First-principles data

CuO2Sn (#99), 2D sheet, 1 monolayer by r2SCAN meta-GGA (remark: doubtful) → E_vac − E_F 4.94 eV
IrRu (#187) by PET-OMAD-S (machine-learned potential) → atomic volume 13.7 Å^3/atom